Li2VF6 (lithium vanadium fluoride) [#136] by r2SCAN+U => slope of ω(P) for the highest-energy phonon 5.9 cm-1/GPa, Gruneisen parameter of the highest phonon mode 0.49, minimum mode Grüneisen parameter γ_min (ω ≥ 50 cm-1) -3.9, bulk modulus (K) 57 GPa
c-Zr3N4, N(1s) photoemission peak, reference: TiN, in space group 225 by r2SCAN => EB referred to the valence-band maximum (VBM) 395.30 eV, core-level shift -1.87 eV, core-level binding energy shift due to initial-state effects -2.10 eV, final-state contribution to the core-level shift 0.23 eV